formula	symmetry	case	method	remark	result
amorphous In-Ga-O with In:Ga = 1:1	-	In atom (bonded to 6 O; 3.88 Å from the defect) at an O vacancy holding one H (charge +1; as H on metal; the missing O was bonded to 1 In and 2 Ga; nearest metals Ga at 1.9 Å, In at 2.2 Å, Ga at 2.4 Å, Ga at 2.9 Å and Ga at 3.5 Å)	HSE06 on r2SCAN geometries	such values missed their lab check, which had only other elements; a learned potential made the glass	C_Q (e²qQ/h) of ¹¹⁵In 245 MHz
iron on the nitrogen site in freestanding monolayer h-BN	-	-	r2SCAN+rVV10+SOC	such values missed their lab check	ε(+1/+2) − Ev -1.89 eV; vacuum-aligned ε(+2/+1) -7.93 eV; ε(0/+1) − Ev 1.16 eV; vacuum-aligned ε(+1/0) -4.88 eV; ε(-1/0) − Ev 4.04 eV; vacuum-aligned ε(0/-1) -2.00 eV
4H-silicon carbide	-	antisite C on the Si sublattice next to a vanadium substitutional on Si, 4H polytype, charge 0, spin 1/2, on the quasi-cubic site of Si and the quasi-cubic site of Si, about C1 symmetry, nucleus: Si with 4 C at 1.86 to 1.89 Å, 3.13 Å from the atom with the most spin	PBEsol on HSE06 geometries	-	∫(ρ↑ − ρ↓) dV over the atom's Voronoi cell 0.009 electrons
amorphous-phase Ga₂O₃	-	Ga atom (bonded to 4 O; 3.94 Å from the defect) at interstitial H (charge +1; as a hydroxyl; nearest metals Ga at 2.4 Å, Ga at 2.5 Å, Ga at 2.7 Å, Ga at 3.0 Å and Ga at 3.5 Å)	LAK on r2SCAN geometries	such values missed their lab check; a learned potential made the glass; includes a lasting rearrangement of the glass	⁷¹Ga C_Q 27.8 MHz
LiNbO3-type lithium tantalate	-	vanadium substitutional on Ta	HSE06	a less sure level; this method missed its lab check on levels	full width at half maximum of the emission band at 300 K for hole capture at charge -1 0.77 eV
eighth intermediate in the aqueous oxidation of the Ge-Si bond of Ge(OH)3-SiH3 (a cluster model of SiGe) by peracetic acid with HF	-	3 further explicit waters, etchant at 1 mol/L, its parts already together, multistep oxidation; at this point: with the bond broken and nothing in its place	ωB97M-V/SMD//B3LYP-D4	-	charge of the central Ge in Knizia's intrinsic atomic orbital scheme 0.90 e; partial charge on the leaving silicon from intrinsic atomic orbital analysis 1.01 e
gas-phase exchange SiHCl₃ + Si(CH₃)₃(N(CH₃)₂) = SiHCl₂N(CH₃)₂ + SiCl(CH₃)₃	-	-	PW6B95-D3(BJ)//ωB97X-D3(BJ)	not checked against measurements	molar reaction enthalpy ΔrH at T = 298 K -42.2 kJ/mol
amorphous multicomponent oxide with In, Ga and Zn cations in a mole ratio of 1:2:1	-	H atom (neighbours Ga at 1.58 Å (which has 3 O), Ga at 1.98 Å (4 O); nearest O at 2.35 and 2.54 Å) at an O vacancy with one H 2.4 Å away (charge -1; as H on metal; the missing O was bonded to 3 Ga; the metals nearest to the vacant site are Ga at 1.4 Å, Zn at 2.0 Å, Ga at 2.3 Å, Zn at 3.0 Å and Ga at 3.2 Å)	r²SCAN	such values missed their lab check, which had only other elements; a learned potential made the glass; metals trap two of the electrons, and in HSE06 such forms are almost never as stable as charge +1	²H QCC (C_Q) 0.071 MHz; electric-field-gradient (EFG) asymmetry η 0.32
Ru(CH2CHCHCH2)(PhEt) adsorbed on Ru(10-15) precovered with 5.9 CO per nm²	-	1.69 nm² cell, PhEt: ethylbenzene	RPBE//rev-vdW-DF2	the same calculation in rev-vdW-DF2 missed its lab check on clean surfaces; an adsorbed state may be short-lived	adsorbate binding energy (negative = attractive) 0.07 eV; change in adsorbate binding energy from the clean surface (positive = weakened, negative = strengthened) 1.82 eV
an extra Co atom in amorphous HfAl2O5	-	charge 0, mean over cells	DD-PBE0 on r2SCAN geometries	not checked against measurements; a learned potential made the glass; charge or spin leaves the guest in some cells; an electronic state is unsure	migration energy barrier to a distance of 10 Å, referenced to the lowest site 2.41 eV
chlorine at the [1-10] tilt Σ11 (113) symmetric coincidence-site-lattice grain boundary in FCC Ag	-	one impurity atom per 0.70 nm²	RPBE	the same calculation in r2SCAN missed its lab check	ΔE_seg for the most stable segregation site, bulk Ag substitutional reference (negative = attractive) -0.19 eV
clean AlN(000-1)-(2×2) with Al adatoms	-	reaction C3H8(g) → CH(CH3)2* + H* (dissociative adsorption; CH(CH3)2 goes to the Al adatom and H to the N rest atom) at an adatom and the nearest rest atom (bare Al and bare N), surface supercell of 1.00 nm²	RPBE//r2SCAN+rVV10	not checked against measurements	E_ads before reaction (negative = bound) -0.01 eV; reaction energy relative to the separated reactants -1.74 eV
clean NiSi(010) surface (indexed in Pnma with b as the shortest axis)	-	surface Ni atom (bonded to 4 Si, and to N of the adsorbate; 0.7 Å above the adsorbate-free surface's top heavy atom) beside intact adsorbed Ta(NtBu)(NEt2)3, surface coverage 0.44 nm⁻²	RPBE ΔSCF on r2SCAN+rVV10 geometries	its lab check passed, but had no case like this; the thin slab distorts; the surface is metastable, as it has a lower form	binding energy offset of the nickel 2p3/2 photoemission peak from the substrate's own peak -0.67 eV
amorphous In-Ga-O with In:Ga = 1:2	-	O atom (bonded to 2 Ga; to 1 In and 2 Ga without the defect; 3.69 Å from the defect) at an O vacancy holding one H (charge +1; as H on metal; the missing O was bonded to 2 In and 1 Ga; nearest metals Ga at 1.9 Å, In at 2.7 Å, Ga at 3.0 Å, Ga at 3.2 Å and In at 3.2 Å)	HSE06 on r2SCAN geometries	such values missed their lab check; a learned potential made the glass	C_Q(¹⁷O) 4.33 MHz
Ru₂Al₃	No. 139	Ge diffusion via vacancies, starting from an Ge_Ru–V_Ru pair, whose minimum-energy arrangement puts Ge on the Al sublattice	PBEsol on r2SCAN geometries	not checked against measurements; the host rearranges differently round the pair and the lone vacancy	solute–vacancy binding energy (positive = attractive) 0.70 eV
freestanding (111)-oriented HfO₂ thin film 5 cation layers thick, cut from the ferroelectric orthorhombic Pca2_1 phase	-	polar axis along c, each face with 4 extra O in peroxide form per 45 Å² surface cell	r2SCAN+rVV10	not checked against measurements; the relaxation didn't fully converge; without spin, though a triplet is lower in r2SCAN+rVV10	(d_1,2 − d_bulk)/d_bulk for cation planes numbered from the +P face 1.6 %; (d_2,3 − d_bulk)/d_bulk for cation planes numbered from the +P face -0.4 %; (d_3,4 − d_bulk)/d_bulk for cation planes numbered from the +P face -0.2 %; (d_4,5 − d_bulk)/d_bulk for cation planes numbered from the +P face 8.8 %
periclase (magnesium oxide)	-	Na_{Mg}–Ti_{Mg}, charge -1, spin 1, about C2v symmetry, nucleus: O with 5 Mg at 2.07 to 2.13 Å and 1 Ti at 2.17 Å, 2.17 Å from the atom with the most spin, mean of 2 alike	HSE06	-	¹⁷O A_iso 1.25 MHz; anisotropic ¹⁷O hyperfine coupling constant b (A∥ = a + 2b) -1.75 MHz; ∫(ρ↑ − ρ↓) dV over the atom's Voronoi cell 0.031 electrons; integrated p spin density inside the atomic PAW sphere 0.004 electrons
AlH₃Cl* → AlH₂Cl* + H* on the Al-terminated D0₂₃ ZrAl₃(110) surface	-	-	r2SCAN+rVV10//rev-vdW-DF2	this method puts whole depositions too far uphill	reaction energy E_rxn, non-interacting separate adsorbates -0.34 eV
RuSi	Pm-3m	Mn migration by the vacancy mechanism, on Si's site, paired with a vacancy of Si, rich limits set by the pure elements or spontaneous vacancies, ignoring other compounds	PBEsol on r2SCAN geometries	the same calculation in r2SCAN missed its lab check; may not be converged with the cell's size; diffusion in real samples may be far faster	diffusion activation energy at the equilibrium vacancy concentration under Ru-rich conditions 3.36 eV; diffusion activation energy at the equilibrium vacancy concentration under Si-rich conditions 4.28 eV
iridium oxide	No. 136	interstitial I diffusion, I surrounded by 5 O and 2 Ir at the rate-determining saddle point for three-dimensional diffusion	r²SCAN	-	shortest I-O interatomic distance 2.07 Å; shortest I-Ir interatomic distance 2.37 Å; shortest distance from I to any O site of the undistorted host lattice 1.50 Å; I hop length 1.39 Å
amorphous multicomponent oxide with In, Ga and Zn cations in a mole ratio of 2:3:1	-	Ga atom (bonded to 5 O at 1.83 to 2.11 Å), defect-free, melt-quenched sample 7	LAK on r2SCAN geometries	such values missed their lab check; a learned potential made the glass	⁷¹Ga C_Q 13.8 MHz
adsorbate-free Cu(111)	-	reaction Me* → CH2* + H* (ligand's decomposition on a metal; following CH4 → Me* + H), surface supercell of 0.88 nm²	rev-vdW-DF2//r2SCAN+rVV10	not checked against measurements	energy change of the reaction 0.86 eV; ΔEr to the product at the lowest-energy site found 0.82 eV
bilayer of ZrSSe (Se-Zr-S from the bottom) on GaSe with its upper layer shifted 7/12 of the cell's long diagonal from AbbA AcB stacking	-	sites lettered bottom to top, anions in capitals, strained to a common lattice, AbbA BaC at 1/3	r2SCAN+rVV10	not checked against measurements	energy difference from the AbbA BaC stacking order -2.28 meV per unit cell; interlayer separation measured between the facing planes of atoms 3.243 Å; change in electrostatic potential from the bottom vacuum to the top vacuum -23.4 mV
reconstructed fluorinated wurtzite ZnO(10-10) surface bearing F, after adsorption of 3.0 HF molecules per nm²	-	reaction HF(g) → HF(surface, split or whole), cell area 1.34 nm²	rev-vdW-DF2//r2SCAN+rVV10	not checked against measurements; a rebuilt layer, which a real surface needn't reach	ΔEr averaged over coverage from 0 to this value -0.64 eV; mean reaction energy between 1.5 nm⁻² and this coverage -0.62 eV